Computed values

Formula	Space group	Case	Method	Remark	Result
Ge$_{2}$HfNb	P-6m2	under 5 GPa	DFT (LDA)	-	DOS near E$_{F}$ (about ±0.2 eV) 0.512 states/eV per atom; avg. Fermi velocity v$_{F}$ 5.213 10⁵ m/s
Au$_{3}$S$_{3}$Sc$_{3}$SeTe$_{2}$	Cm	-	DFT (LDA)	doubtful: it includes the strain energy of another functional's geometry	E$_{f}$ -0.98 eV atom⁻¹